First-principles data

compound	space group	case	experimental value	method	result
Mg<sub>2</sub>Ge<sub>2</sub>P<sub>3</sub>Sb	C2	-	-	DFT (LDA)	theoretical smallest direct gap 0.870 eV
NaMgAsO<sub>4</sub>	I-4	under 20 GPa pressure	-	optB88-vdW	theoretical smallest direct gap 3.298 eV
PdPbF<sub>6</sub>	R-3	-	-	evGW0@r²SCAN	theoretical smallest direct gap 5.293 eV
Ga<sub>3</sub>AlBP<sub>5</sub>	R3m	[11-20] axis strained uniaxially by -2.25%	-	r²SCANh	theoretical smallest direct gap 1.502 eV; energy relative to the unstrained cell 4.675 meV/atom; uniaxial stress, positive in tension -3.632 GPa
Sn<sub>2</sub>PtS<sub>3</sub>Se<sub>3</sub>	Cm	-	-	DD-RSH-CAM	theoretical smallest direct gap 1.933 eV
ZnMoN<sub>2</sub>	P6<sub>3</sub>/mmc	-	-	HSE12	theoretical smallest direct gap 2.642 eV
NaHgSbS4	I-4	on the lattice of NaHgPS4	-	DFT-HSE06	theoretical smallest direct gap 2.734 eV
rock-salt GaN	Fm-3m	[001] axis strained uniaxially by -1%	unstrained GaN (wurtzite, P63mc): band gap = 3.44 eV (300 K)	rSCAN	theoretical smallest direct gap 3.237 eV
Ag<sub>2</sub>GaInS<sub>4</sub>	I-4	-	-	PBEsol0	theoretical smallest direct gap 2.385 eV
MgZnSe<sub>2</sub>	P3m1	[0001] axis strained uniaxially by -1%	-	B1WC	theoretical smallest direct gap 2.632 eV
CaClI	C2/m	-	-	PBE0	theoretical smallest direct gap 6.291 eV
CdZn<sub>2</sub>SSe<sub>2</sub>	I-4m2	fixed MgZn<sub>2</sub>SSe<sub>2</sub> cell	-	DFT-HSE06	theoretical smallest direct gap 2.254 eV
MgB<sub>2</sub>GeN<sub>4</sub>	I-42m	under 16 GPa pressure	-	M06-2X	theoretical smallest direct gap 7.440 eV
Al<sub>2</sub>CS	I-42d	-	-	DFT-HSE06	theoretical smallest direct gap 2.520 eV
SrMgTe<sub>2</sub>	R-3m	-	-	rMGGAC	theoretical smallest direct gap 3.450 eV
InGaSSe	R3m	-	-	rVV10	theoretical smallest direct gap 0.167 eV